formula	symmetry	theory	P–O nearest-neighbor distance [Å]	Mo–O nearest-neighbor distance [Å]	Mg–O nearest-neighbor distance [Å]
MgMo2O2(PO4)2	P-1	r2SCAN+U	1.52	1.85	2.05